compound  symmetry  case  functional  remark  substitution energy E_sub [eV]
Zn2SiO4  I-42d  Sn substituting for Zn, 1 in 8  SevenNet-l3i5 (machine-learned potential)  -  1.61
monoclinic Na₂ScSbTe₄  P2/m, No. 10  tin atom occupying an antimony lattice site, site fraction 1/4  r²SCAN+rVV10  -  -0.09
B2 IrAl  Pm3̄m, No. 221  vanadium atom occupying an iridium lattice site, site fraction 1/16  MS-B86bl  doubtful: it includes the strain energy of another functional's geometry  1.05
triclinic GaSH  P1, No. 1  arsenic atom occupying a sulfur lattice site (site 1 of 2), site fraction 1/8  LDA  doubtful: it includes the strain energy of another functional's geometry  2.32
tetragonal In₄BiTe₃  I4/mmm, No. 139  iodine atom occupying a tellurium lattice site (site 1 of 2), site fraction 1/12  r²SCAN+SOC  doubtful: it includes the strain energy of another functional's geometry  -0.01
rhombohedral ZnIn₂SnO₆  R3, No. 146  antimony atom occupying a tin lattice site, site fraction 1/7  PBEsol  doubtful  1.05
orthorhombic HfW₂RuO₈  Cmm2, No. 35  chlorine atom occupying an oxygen lattice site (site 1 of 4), site fraction 1/16  r2SCAN  -  3.04
YCu4Al2  I4/mmm  Ni substituting for Cu, 1 in 16  PBEsol  -  -0.30
Ta2Ni2GeSi  Pmc21  Ga substituting for Si, 1 in 4  PBEsol  -  1.15
LiNbO3-type ZnTiO₃  -  vanadium atom occupying a titanium lattice site, site fraction 1/8  r2SCAN  doubtful: the run may have ended in a false, metastable or unconverged electronic or spin state  2.55
TiIr2Ga  P4/mmm  Al substituting for Ga, 1 in 8  HSE06  doubtful: it includes the strain energy of another functional's geometry  -0.90
monoclinic Ca₂GdO₃  C2/m, No. 12  tantalum atom occupying a calcium lattice site, site fraction 1/8  PBEsol  -  3.57
trigonal TiCr₃C₂Si₂  P3m1, No. 156  chlorine atom occupying a carbon lattice site (next to 3 Cr and 3 Ti), site fraction 1/8  r2SCAN  doubtful: it includes the strain energy of another functional's geometry  2.86
orthorhombic Zn₃STe₂  C222, No. 21  silver atom occupying a zinc lattice site (next to 4 Te), site fraction 1/12  r2SCAN  -  1.22
CdI2-type SnSe₂  -  phosphorus atom occupying a selenium lattice site, site fraction 1/18  MS-B86bl  doubtful: it includes the strain energy of another functional's geometry  2.08
monoclinic Au₂Zn₂Al  P2/c, No. 13  germanium atom occupying an aluminum lattice site, site fraction 1/6  r2SCAN  -  1.09